{"formula": "polar o-phase (Pca21) Hf0.5Zr0.5O2 (100) film with 6 layers of metal ions and vacuum on both sides", "case": "polar axis along c, alternating Hf and Zr planes, 3 H2O adsorbed per 26 Å² surface cell on each side", "xc": "HSE06 on r²SCAN+rVV10 geometries", "remark": "not checked against measurements; the bare film is only metastable; some molecules are loosely bound and turn easily; sensitive to the arrangement of H", "ΔIP vs. bare film (bulk VBM reference, mean of both surfaces) [eV]": -1.97}
{"formula": "polar o-phase (Pca21) HfO2 (011) film with 8 layers of metal ions and vacuum on both sides", "case": "c as polar axis, positive polar surface decorated with Cl⁻ and negative one with H⁺, areal density 1 per 37 Å² each", "xc": "HSE06 on r²SCAN+rVV10 geometries", "remark": "not checked against measurements; the bare film is only metastable; sensitive to the arrangement of H", "ΔIP vs. bare film (bulk VBM reference, mean of both surfaces) [eV]": 1.23}